Simulation summary

We ran PBEsol (partly with r2SCAN force constants) + T-matrix and Boltzmann transport on Bi on C's site in 3C-SiC (space group F-43m) (charge +1, no free-carrier scattering) (remark: the same calculation in r2SCAN missed its lab check on dopants that give free carriers; the defect's scattering is probably a little low) and found that its defect concentration for a 10% reduction in lattice thermal conductivity at room temperature is 2e+18 cm⁻³ and its defect concentration for a 50% reduction in lattice thermal conductivity at room temperature is 3.2e+19 cm⁻³.